AlGa2B2As5(010) surface (space group #8), 5.6 Å slab
functional: LDA
remark: doubtful: it includes the strain energy of another functional's geometry
surface energy: 1.0 J/m^2

MnFe2Pt2Ni (space group P4/mmm), (110) surface, 3.8 Å film
functional: r2SCAN
remark: not the ground state; doubtful: it includes the strain energy of another functional's geometry
surface energy: 2.0 J/m^2

Cr3C2 (space group R-3c), (0001) surface, 6.8 Å film
functional: PBEsol
surface energy: 3.3 J/m^2

CoLaSr(100) surface (space group #63), 3.9 Å slab
functional: PET-OMat-S (machine-learned potential)
remark: doubtful: a label or description may not fit the structure that was computed
surface energy: 0.4 J/m^2

ordered Mg0.4Hg0.2Zn0.4Te(100) surface (space group #44), 6.7 Å slab
functional: r²SCAN+rVV10
surface energy: 0.4 J/m^2

BaMgAg (space group P4/nmm), (100) surface, 7.0 Å film
functional: HSE12s
remark: doubtful: it includes the strain energy of another functional's geometry
surface energy: 0.5 J/m^2

Pt4Rh3Ru2(100) surface (space group #12), 21.8 Å slab
functional: HSE06
remark: doubtful: it includes the strain energy of another functional's geometry
surface energy: 3.0 J/m^2

Hf6VAs2 (space group P-62m), (10-10) surface, 6.4 Å film
functional: PET-MAD-S 1.6 (machine-learned potential)
surface energy: 1.7 J/m^2

Sn2Lu(001) surface (space group #63), 8.5 Å slab
functional: PET-MAD-S 1.6 (machine-learned potential)
surface energy: 1.0 J/m^2

RbLiPbCl6 (space group P312), (11-20) surface, 6.6 Å film
functional: PET-MAD-S 1.6 (machine-learned potential)
surface energy: 0.1 J/m^2

Co3Ir2(110) surface (space group #139), 7.5 Å slab
functional: PBEsol
surface energy: 3.0 J/m^2

InCuAgPd2(11-20) surface (space group #160), 4.3 Å slab
functional: HSE06
remark: doubtful: it includes the strain energy of another functional's geometry
surface energy: 1.0 J/m^2

Bi3AsSe3(010) surface (space group #11), 4.2 Å slab
functional: LDA
remark: doubtful: it includes the strain energy of another functional's geometry
surface energy: 0.4 J/m^2

ordered Ta0.25Nb0.75As0.5P0.5(010) surface (space group #8), 6.8 Å slab
functional: PET-OMat-S (machine-learned potential)
surface energy: 2.3 J/m^2

Zr2N2O (space group C2/m), (010) surface, 8.5 Å film
functional: r2SCAN
surface energy: 1.3 J/m^2

Al2Sc6O(111) surface (space group #225), 5.1 Å slab
functional: r2SCAN
surface energy: 1.4 J/m^2